Ca8Bi5Te [#82] | r2SCAN+rVV10 | heat of formation -1.2 eV atom⁻¹
K2CuCl3 [#62] | DFT (r2SCAN) | heat of formation -1.7 eV atom⁻¹
chalcopyrite CuInSe2 [I-42d], no spin | r2SCAN+rVV10 | heat of formation -0.5 eV atom⁻¹; vs measured: CuInSe2 (I-42d): formation enthalpy -200 kJ/mol
NaGd2CuS4 [#63] | DFT (r2SCAN) | heat of formation -1.8 eV atom⁻¹
Th2Cu2Sn [#127] | DFT (r2SCAN) | heat of formation -0.4 eV atom⁻¹
alpha-BaCaAlF7 | r2SCAN+rVV10 | heat of formation -4.2 eV atom⁻¹
GdV2O4 [Pnma] | hybrid DFT (HSE06) | heat of formation -3.0 eV atom⁻¹
ZrAl3-type Pd3Tl [I4/mmm] | DFT (r2SCAN) | heat of formation -0.2 eV atom⁻¹
W3B2 [#127] | DFT (r2SCAN) | heat of formation -0.3 eV atom⁻¹
Cs3InO3 [#12] | DFT (r2SCAN) | heat of formation -1.5 eV atom⁻¹
Rh4AlSi3 [#146] | DFT (r2SCAN) | heat of formation -0.9 eV atom⁻¹
NdRh2Si2 [#139] | DFT (r2SCAN) | heat of formation -1.2 eV atom⁻¹
Sc2Se2S [C2/m] | DFT (r2SCAN) | heat of formation -2.0 eV atom⁻¹
SrZnO2 [#62] | DFT (r2SCAN) | heat of formation -2.3 eV atom⁻¹
Sn3SbSe6 [P21/m] | r2SCAN+rVV10 | heat of formation -0.4 eV atom⁻¹
LiAsN2 [#33] | DFT (r2SCAN) | heat of formation -0.3 eV atom⁻¹